Fe3 Ga1 Ta2 (P6<sub>3</sub>/mmc, #194), (10-10)-oriented surface, 4.2 Å thick film | HSEsol | workfunction 4.24 eV
Cu5 Ni1 (P-3m1, #164), (11-20)-oriented surface, 5.0 Å thick film | WC | workfunction 4.39 eV
Hf1 Pd2 Pt1 (Cmcm, #63), (0 0 1)-oriented surface, 6.9 Å thick film | PBEsol | workfunction 5.12 eV
RhPt2Ga2 (P-3m1), (10-11) surface, 8.8 Å film | r2SCAN+SOC | workfunction 5.11 eV
Li2IrCl6 (R-3), sheet, 2 layers | optB86b-vdW | workfunction 7.02 eV
Nb5 Se4 (I4/m, #87), (1 1 0)-oriented surface, 13.9 Å thick film | PBEsol | workfunction 3.70 eV
As2 Mn1 Sc6 (P-62m, #189), (10-10)-oriented surface, 12.5 Å thick film | HSE06 | workfunction 2.81 eV
Ba5 Ca1 Mg4 (P4/mmm, #123), (1 0 1)-oriented surface, 12.7 Å thick film | HSE06 | workfunction 2.67 eV
Cr2 Mo1 N4 Nb1 (P3m1, #156), (11-20)-oriented surface, 7.0 Å thick film | HSE06 | workfunction 4.00 eV
TaNbPd (P4/nmm), (100) surface, 6.5 Å film | WC | workfunction 3.60 eV
As1 P1 Sc2 (R-3m, #166), (11-20)-oriented surface, 7.5 Å thick film | PBEsol | workfunction 4.18 eV
Ag1 Pd2 Sn1 (Fm-3m, #225), (1 1 0)-oriented surface, 9.0 Å thick film | HSE12 | workfunction 4.70 eV
Ag1 In3 (P-6m2, #187), (11-20)-oriented surface, 8.1 Å thick film | PBEsol (remark: doubtful: the cells may differ in a second way, such as a distortion that only some of them made, so their differences needn't come from the stated change) | workfunction 4.01 eV
Pt2 Si2 Zr1 (P4/nmm, #129), (1 0 0)-oriented surface, 5.8 Å thick film | PBEsol | workfunction 4.73 eV
Bi1 Sb1 Sn1 Te4, neutral tellurium-on-antimony antisite in a sheet, 28-atom host supercell | PBEsol | workfunction 4.52 eV
P1 Se2 Y3 (P-3m1, #164), (10-10)-oriented surface, 13.8 Å thick film | r2SCAN+D3(BJ) | workfunction 3.40 eV
Sc2Ir6B (Fm-3m), (111) surface, 9.2 Å film | PBEsol | workfunction 5.20 eV
Ag1 Cu8 (R-3, #148), (10-11)-oriented surface, 7.6 Å thick film | MS-B86bl | workfunction 4.18 eV
Rh1 Ta5 (Cmmm, #65), (0 1 0)-oriented surface, 20.3 Å thick film | HSE06 | workfunction 4.83 eV
AgAl3 (P4/nmm), (110) surface, 4.1 Å film | mBEEF | workfunction 4.60 eV
Sc5ZrRh4 (P4/mmm), (110) surface, 4.5 Å film | LDA | workfunction 3.41 eV
Cr2CoB2 (P4/mbm), (101) surface, 9.1 Å film | PBEsol (remark: doubtful) | workfunction 4.47 eV
Al3 Mg2 Rh1 (P6<sub>3</sub>/mmc, #194), (10-10)-oriented surface, 13.6 Å thick film | mTASK | workfunction 3.50 eV
Al2 Ni1 Ru2 (I4mm, #107), (1 1 0)-oriented surface, 6.2 Å thick film | PBEsol | workfunction 4.90 eV
In1 N1 Y2 (Cmcm, #63), (0 0 1)-oriented surface, 7.2 Å thick film | HSE06 | workfunction 2.97 eV
Mo5 Sc1 (C2/m, #12), (1 0 0)-oriented surface, 4.8 Å thick film | r2SCAN | workfunction 4.02 eV
LaCoPdP2, (110) film, about 8 Å thick ({100} on the underlying tetragonal axes), with Ru for the outermost Co | HSE06 | workfunction 3.95 eV
Ge1 Ni5 (Cmmm, #65), (0 1 0)-oriented surface, 10.4 Å thick film | PBEsol | workfunction 5.02 eV
Bi1 Br1 Mn1 S2 (C2/m, #12), (1 0 0)-oriented surface, 6.2 Å thick film | LDA (remark: not the ground state) | workfunction 4.16 eV
CuFe2S3 (Pnma), (010) surface, 9.6 Å film | PBEsol (remark: doubtful: this method may have relaxed the cell to another structure than the given one) | workfunction 5.20 eV
TaTi2O6 (P42/mnm), (001) surface, 13.4 Å film | PBEsol (remark: doubtful) | workfunction 3.38 eV
Ag4 Cu1 (Cmcm, #63), (1 0 0)-oriented surface, 5.9 Å thick film | LDA | workfunction 4.53 eV